| compound | space group | case | theory | remark | net spin moment of the cell [μB] | largest spin moment on one atom [μB] |
|---|---|---|---|---|---|---|
| orthorhombic CuO$_{3}$Si | Pmma, orthorhombic | Sn atom occupying a Si lattice site (Sn$_{Si}$), 1 of 6 replaced | r2SCAN | not the ground state | 6 | 0.719 |
| AlBAs2 | P-4m2 | C substituting for B, 1 in 8 | MN15-L | doubtful: the moment doesn't fit the electron count, so bands are partly filled on this k-mesh | 0.556 | 0.030 |